Cu3ScIn2O6 (copper scandium indium oxide) in C2/m, No. 12
functional: HSE
average bond length from In to its 6 closest atoms: 2.181 Å
average bond length from Sc to its 6 closest atoms: 2.131 Å

KLaNaNbO5 (100) in P4/nmm, No. 129, 5.8-Å-thick slab
functional: MS0
remark: doubtful: it includes the strain energy of another functional's geometry
surface energy per unit area: 0.80 J m-2